Calculated properties

| Crystal | Symmetry | System | Theory | Remark | Result |
|---|---|---|---|---|---|
| Sn2Pb2S2SeTe | Pm, No. 6 | 2:2 superlattice | GGA-PBEsol | - | average nearest-neighbor distance around Sn (CN = 2) 2.812 angstrom; average nearest-neighbor distance around Pb (CN = 2) 2.916 angstrom |
| FeHgSb2 (iron mercury antimonide) | P-3m1, No. 164 | - | GGA-PBE | doubtful: it includes the strain energy of another functional's geometry | formation energy per atom 0.15 eV/atom |